Computed values

When a Zn atom (neighbours O at 1.93, 2.00 and 2.03 Å; H at 1.66 Å; nearest metal Zn at 2.57 Å; 1.66 Å from the defect) at interstitial H (charge -1; as H on metal; nearest metals Zn at 1.7 Å, Zn at 1.8 Å, Ga at 2.2 Å, Zn at 2.9 Å and Zn at 3.1 Å) in amorphous In-Ga-Zn oxide (In:Ga:Zn = 1:1:2) is calculated with LAK ΔSCF on r²SCAN geometries (remark: not checked against measurements; a learned potential made the glass; usually not the lowest form at this charge; includes a lasting rearrangement of the glass; without the cell's charged background, about 0.2 eV higher per unit of positive charge), the core-level Zn 2p binding-energy shift (relative to its element's mean in the defect-free film) is 0.23 eV. We ran LAK ΔSCF on r²SCAN geometries on a Zn atom (with a share of the trapped electrons; neighbours O at 1.95, 2.03 and 2.06 Å; nearest metal In at 2.62 Å; 2.6 Å from the defect) at interstitial H (charge -1; as a hydroxyl; nearest metals Zn at 2.5 Å, Zn at 2.5 Å, Zn at 2.6 Å, Zn at 2.6 Å and In at 2.7 Å) in amorphous In-Zn oxide (In:Zn = 1:2) (remark: not checked against measurements; a learned potential made the glass; it may ionize in a larger cell; metals trap two of the electrons, and in HSE06 such forms are almost never as stable as charge +1; without the cell's charged background, about 0.2 eV higher per unit of positive charge) and found that its core-level Zn 2p binding-energy shift (relative to its element's mean in the defect-free film) is -0.04 eV. We ran HSE06 ΔSCF on r²SCAN geometries on a Zn atom (with a share of the trapped electrons; neighbours O at 1.92, 1.98 and 2.05 Å; nearest metal In at 2.58 Å; 2.47 Å from the defect) at interstitial H (charge -1; as a hydroxyl; nearest metals Zn at 2.4 Å, Zn at 2.5 Å, Ga at 2.5 Å, Ga at 2.8 Å and In at 3.2 Å) in In-Ga-Zn oxide (amorphous, 1:1:4 metal atomic ratio) (remark: not checked against measurements; a learned potential made the glass; it may ionize in a larger cell; metals trap two of the electrons, and in HSE06 such forms are almost never as stable as charge +1; includes a lasting rearrangement of the glass; without the cell's charged background, about 0.2 eV higher per unit of positive charge) and found that its core-level Zn 2p binding-energy shift (relative to its element's mean in the defect-free film) is -0.24 eV. When a Zn atom (with a share of the trapped electrons; neighbours O at 1.91, 1.97 and 2.32 Å; nearest metal Zn at 2.48 Å; 4.25 Å from the defect) at interstitial H (charge -1; as a hydroxyl; nearest metals Zn at 2.4 Å, Zn at 2.5 Å, In at 2.6 Å, Zn at 2.7 Å and In at 2.9 Å) in In-Zn-O in the amorphous phase (In:Zn at. ratio 1:5) is calculated with LAK ΔSCF on r²SCAN geometries (remark: not checked against measurements; a learned potential made the glass; it may ionize in a larger cell; metals trap two of the electrons, and in HSE06 such forms are almost never as stable as charge +1; without the cell's charged background, about 0.2 eV higher per unit of positive charge), the core-level Zn 2p binding-energy shift (relative to its element's mean in the defect-free film) is -0.22 eV. When a Zn atom (neighbours O at 1.93, 1.95 and 2.06 Å; H at 1.71 Å; nearest metal Zn at 2.97 Å; 1.71 Å from the defect) at an O vacancy holding one H (charge -1; as H on metal; the missing O was bonded to 1 In and 3 Zn; nearest metals Zn at 1.8 Å, Zn at 2.1 Å, In at 2.2 Å, Zn at 2.4 Å and Zn at 3.3 Å) in In-Zn-O in the amorphous phase (In:Zn at. ratio 1:1) is calculated with LAK ΔSCF on r²SCAN geometries (remark: not checked against measurements; a learned potential made the glass; it may ionize in a larger cell; metals trap two of the electrons, and in HSE06 such forms are almost never as stable as charge +1; without the cell's charged background, about 0.2 eV higher per unit of positive charge), the core-level Zn 2p binding-energy shift (relative to its element's mean in the defect-free film) is 0.29 eV. When a Zn atom (neighbours O at 1.95, 1.98, 2.02 and 2.10 Å; nearest metal Ga at 2.97 Å; 3.84 Å from the defect) at interstitial H (charge +1; as a hydroxyl; nearest metals Ga at 2.4 Å, In at 2.5 Å, Ga at 2.5 Å, Zn at 2.6 Å and Ga at 2.9 Å) in amorphous In-Ga-Zn oxide (In:Ga:Zn = 2:2:1) is calculated with HSE06 ΔSCF on r²SCAN geometries (remark: not checked against measurements; a learned potential made the glass; without the cell's charged background, about 0.2 eV higher per unit of positive charge), the core-level Zn 2p binding-energy shift (relative to its element's mean in the defect-free film) is 0.72 eV. When a Zn atom (neighbours O at 1.97, 2.04 and 2.12 Å; H at 1.58 Å; nearest metal Zn at 2.78 Å; 1.58 Å from the defect) at an O vacancy holding two H (charge 0; as two H on metals; the missing O was bonded to 1 Ga and 3 Zn; nearest metals Ga at 1.9 Å, Zn at 2.0 Å, Zn at 2.0 Å, Zn at 2.3 Å and Ga at 3.4 Å) in In-Ga-Zn oxide (amorphous, 1:3:6 metal atomic ratio) is calculated with LAK ΔSCF on r²SCAN geometries (remark: not checked against measurements; a learned potential made the glass), the core-level Zn 2p binding-energy shift (relative to its element's mean in the defect-free film) is 0.88 eV. When substitutional Zn on the Ti site in rutile (titanium(IV) oxide) (charge 0, atom: Zn with 5 O at 1.97 to 2.04 Å, part of the defect) is calculated with PBEsol ΔSCF on r²SCAN geometries (remark: such values missed their lab check, which had only other elements), the core-level Zn 2p binding-energy shift (relative to Zn on Ti's site at charge -2) is 0.33 eV. When the nearest metal to an H on metal at an O vacancy holding one H (charge -1; with two electrons trapped on metals) in reduced-density amorphous InGaZnO4 (ρ = 5.53 g cm⁻³) is calculated with LAK ΔSCF on r²SCAN geometries (remark: not checked against measurements; a learned potential made the glass; without the cell's charged background, about 0.2 eV higher per unit of positive charge; some sites may ionize in a larger cell; most sites include a lasting rearrangement of the glass; most sites are probably less stable than at charge +1), the core-level Zn 2p binding-energy shift (relative to its element's mean in the defect-free film, mean over 5 sites where that is Zn) is 0.20 eV, the core-level Zn 2p binding-energy shift (relative to its element's mean in the defect-free film, lowest of 5 sites where that is Zn) is -0.12 eV and the core-level Zn 2p binding-energy shift (relative to its element's mean in the defect-free film, highest of 5 sites where that is Zn) is 0.44 eV. When a Zn atom (bonded to 5 O at 1.92 to 2.23 Å; 0.3 Å into the amorphous InGaZnO4 from the interface) in a stack of a-HfO2 on a-InGaZnO4 is calculated with HSE06 ΔSCF (remark: atoms' shifts narrowly missed their lab check; one small model of the interface), the core-level Zn 2p binding-energy shift (relative to the mean line inside the amorphous InGaZnO4) is -0.41 eV. We ran PBEsol ΔSCF on HSE06 geometries on a Zn atom (bonded to 4 O at 1.99 to 2.02 Å; 1.0 Å into the amorphous InGa3Zn2O8 from the interface) in a stack of a-HfO2 on a-InGa3Zn2O8 (remark: atoms' shifts narrowly missed their lab check; one small model of the interface) and found that its core-level Zn 2p binding-energy shift (relative to the mean line inside the amorphous InGa3Zn2O8) is 0.08 eV, its initial-state part of the Zn 2p shift (relative to the mean line inside the amorphous InGa3Zn2O8) is 0.24 eV and its final-state (screening) part of the Zn 2p shift (relative to the mean line inside the amorphous InGa3Zn2O8) is -0.16 eV. We ran PBEsol ΔSCF on HSE06 geometries on a Zn atom (bonded to 4 O at 1.87 to 2.27 Å; 0.8 Å into the amorphous InGaZnO4 from the interface) in a stack of model 2 of the amorphous SiO2/amorphous InGaZnO4 heterostructure (remark: atoms' shifts narrowly missed their lab check; one small model of the interface) and found that its core-level Zn 2p binding-energy shift (relative to the mean line inside the amorphous InGaZnO4) is 0.41 eV, its initial-state part of the Zn 2p shift (relative to the mean line inside the amorphous InGaZnO4) is 0.30 eV and its final-state (screening) part of the Zn 2p shift (relative to the mean line inside the amorphous InGaZnO4) is 0.11 eV. We ran r²SCAN ΔSCF on a Zn atom (neighbours O at 1.92, 1.94 and 1.96 Å; H at 1.70 Å; nearest metal Ga at 2.95 Å; 1.7 Å from the defect) at an O vacancy holding one H (charge -1; as H on metal; the missing O was bonded to 2 In and 1 Zn; nearest metals In at 1.7 Å, In at 2.1 Å, Zn at 2.1 Å, In at 3.4 Å and In at 3.5 Å) in amorphous In-Ga-Zn oxide (In:Ga:Zn = 4:2:3) (remark: not checked against measurements; a learned potential made the glass; metals trap two of the electrons, and in HSE06 such forms are almost never as stable as charge +1; without the cell's charged background, about 0.2 eV higher per unit of positive charge) and found that its core-level Zn 2p binding-energy shift (relative to its element's mean in the defect-free film) is -0.25 eV. We ran r²SCAN ΔSCF on a metal with a share of the trapped electrons at an O vacancy (charge 0) in amorphous In-Zn oxide (In:Zn = 1:3) (remark: not checked against measurements; a learned potential made the glass; some sites may ionize in a larger cell; some sites aren't minima in HSE06; some sites include a lasting rearrangement of the glass) and found that its core-level Zn 2p binding-energy shift (relative to its element's mean in the defect-free film, mean over 8 sites where that is Zn) is -0.01 eV, its core-level Zn 2p binding-energy shift (relative to its element's mean in the defect-free film, lowest of 8 sites where that is Zn) is -0.17 eV, its core-level Zn 2p binding-energy shift (relative to its element's mean in the defect-free film, highest of 8 sites where that is Zn) is 0.19 eV and its scatter (1σ) of the core-level Zn 2p binding-energy shift (over 8 sites where that is Zn) is 0.14 eV. When a Zn atom (neighbours O at 2.00, 2.01 and 2.08 Å; H at 1.58 Å; nearest metal Zn at 3.08 Å; 1.58 Å from the defect) at interstitial H (charge -1; as H on metal; nearest metals Zn at 1.6 Å, Zn at 1.9 Å, Zn at 2.8 Å, Zn at 3.0 Å and In at 3.1 Å) in In-Ga-Zn oxide (amorphous, 2:1:3 metal atomic ratio) is calculated with HSE06 ΔSCF on r²SCAN geometries (remark: not checked against measurements; a learned potential made the glass; the structure isn't a minimum in HSE06; usually not the lowest form at this charge; without the cell's charged background, about 0.2 eV higher per unit of positive charge), the core-level Zn 2p binding-energy shift (relative to its element's mean in the defect-free film) is 0.64 eV. When a Zn atom (bonded to 5 O at 2.03 to 2.30 Å; 7.1 Å into the amorphous InGaZnO4 from the interface) in a stack of a-Al2O3 on a-InGaZnO4 is calculated with r²SCAN ΔSCF on HSE06 geometries (remark: atoms' shifts narrowly missed their lab check; one small model of the interface), the core-level Zn 2p binding-energy shift (relative to the mean line inside the amorphous InGaZnO4) is 0.33 eV. When a Zn atom (neighbours O at 1.95, 1.96, 2.06, 2.12 and 2.31 Å; nearest metal Zn at 2.87 Å) in Ga-Zn-O in the amorphous phase (Ga:Zn at. ratio 1:5) (defect-free, quenched sample 2) is calculated with r²SCAN ΔSCF (remark: not checked against measurements; a learned potential made the glass), the core-level Zn 2p binding-energy shift (relative to its element's mean in the defect-free film) is -0.06 eV. When a Zn atom (neighbours O at 1.97, 1.99, 2.08 and 2.18 Å; H at 1.78 Å; nearest metal Zn at 2.82 Å; 1.78 Å from the defect) at interstitial H (charge -1; as H on metal; nearest metals Zn at 1.8 Å, In at 1.8 Å, Ga at 2.3 Å, Zn at 2.6 Å and In at 3.5 Å) in In-Ga-Zn oxide (amorphous, 3:1:2 metal atomic ratio) is calculated with HSE06 ΔSCF on r²SCAN geometries (remark: not checked against measurements; a learned potential made the glass; usually not the lowest form at this charge; without the cell's charged background, about 0.2 eV higher per unit of positive charge), the core-level Zn 2p binding-energy shift (relative to its element's mean in the defect-free film) is 0.20 eV. We ran LAK ΔSCF on r²SCAN geometries on a Zn atom (neighbours O at 1.98, 1.99, 2.16, 2.22 and 2.34 Å; nearest metal Ga at 3.22 Å; 2.44 Å from the defect) at interstitial H (charge +1; as a hydroxyl; nearest metals Ga at 2.4 Å, Ga at 2.4 Å, Zn at 2.4 Å, Ga at 2.7 Å and Zn at 2.9 Å) in amorphous In-Ga-Zn oxide (In:Ga:Zn = 1:2:1) (remark: not checked against measurements; a learned potential made the glass; without the cell's charged background, about 0.2 eV higher per unit of positive charge) and found that its core-level Zn 2p binding-energy shift (relative to its element's mean in the defect-free film) is 0.41 eV. We ran PBEsol ΔSCF on r²SCAN geometries on substitutional S on the O site complexed with an O-site vacancy in wurtzite zinc monoxide [P63mc] (charge +2, atom: Zn with 2 O at 1.87 Å and 1 S at 2.21 Å, 2.2 Å from the defect) (remark: such values missed their lab check, which had only other elements) and found that its core-level Zn 2p binding-energy shift (relative to the perfect crystal) is 1.71 eV. We ran r²SCAN ΔSCF on a Zn atom (neighbours O at 1.96, 2.04 and 2.35 Å; H at 1.60 Å; nearest metal Ga at 2.64 Å; 1.6 Å from the defect) at an O vacancy holding one H (charge -1; as H on metal; the missing O was bonded to 1 Ga and 3 Zn; nearest metals Ga at 1.5 Å, Zn at 1.7 Å, Zn at 1.8 Å, Zn at 2.0 Å and Ga at 3.3 Å) in amorphous Ga-Zn oxide (Ga:Zn = 1:1) (remark: not checked against measurements; a learned potential made the glass; metals trap two of the electrons, and in HSE06 such forms are almost never as stable as charge +1; without the cell's charged background, about 0.2 eV higher per unit of positive charge) and found that its core-level Zn 2p binding-energy shift (relative to its element's mean in the defect-free film) is 0.55 eV. We ran HSE06 ΔSCF on a Zn atom (bonded to 3 O at 1.87 to 1.98 Å; 3.3 Å into the amorphous InGa3Zn2O8 from the interface) in a stack of a-Al2O3 on a-InGa3Zn2O8 (remark: atoms' shifts narrowly missed their lab check; one small model of the interface) and found that its core-level Zn 2p binding-energy shift (relative to the mean line inside the amorphous InGa3Zn2O8) is 0.01 eV. We ran HSE06 ΔSCF on a Zn atom (bonded to 5 O at 1.89 to 2.29 Å; 0.4 Å into the amorphous InGaZn4O7 from the interface) in a stack of a-Al2O3 on a-InGaZn4O7 (remark: atoms' shifts narrowly missed their lab check; one small model of the interface) and found that its core-level Zn 2p binding-energy shift (relative to the mean line inside the amorphous InGaZn4O7) is 0.38 eV. When B on a lattice site complexed with Zn on a lattice site in diamond cubic elemental silicon [Fd-3m] (charge -1, atom: Zn with 3 Si at 2.33 Å and 1 B at 2.98 Å, part of the defect) is calculated with r²SCAN ΔSCF (remark: such values missed their lab check, which had only other elements; one k-point can split like atoms by about 0.3 eV; less sure, as charge may have moved towards the hole), the core-level Zn 2p binding-energy shift (relative to Zn on Si's site at charge -2) is 0.84 eV and the final-state (screening) part of the Zn 2p shift (relative to Zn on Si's site at charge -2) is 0.36 eV.